With LAK on r2SCAN geometries, we obtain for an O atom (bonded to 1 In, 1 Ga and 1 Zn at 1.81 to 2.08 Å) in amorphous phase of InGaZnO4 (270 K/ps quench) (quenched sample no. 6, free of defects) (remark: such values missed their lab check; a learned potential made the glass) a quadrupole coupling C_Q of ¹⁷O of 4.61 MHz.